First-principles data

Within r2SCAN+rVV10, Zn-doped m-ZrO₂ (P21/c), 6.25 cat% Zn, with 3.12% compensating O vacancies (relaxed lattice parameters and positions (zero stress), one Zr₃₀Zn₂O₆₂ SQS, no configurational averaging) is found to have a Zn effective coordination number of 5.2, a mean Zn bond length of 2.075 angstrom, a Zr effective coordination number of 6.6, a mean Zr bond length of 2.135 angstrom, an O effective coordination number of 3.4 and a mean O bond length of 2.133 angstrom.

The point defect P_Si in α-quartz SiO₂ (most stable geometry for each charge state) was studied in HSE06 (remark: not checked against measurements), where its charge-state -1 relaxation volume, Fermi level pinned to the valence band edge equals 7.5 Å3, its relaxation volume for q = -1, EF at the CBM equals -9.3 Å3, its formation energy shift per percent of tensile biaxial (001) strain, q = -1, at EF = EV equals -77 meV/%, its strain derivative of the defect formation energy for uniaxial stress along [100] (tensile strain positive), charge state -1, EF at the VBM, minimum over defect orientations equals -57 meV/% and its max ∂E_form/∂ε for [100] uniaxial stress, tension positive, maximum taken over orientations, charge state q = -1, εF = VBM equals -26 meV/%.